{"formula": "K2Fe2NpO6", "sg": "Cm", "xc": "r²SCAN+U", "volume [Å³/atom]": 15.0}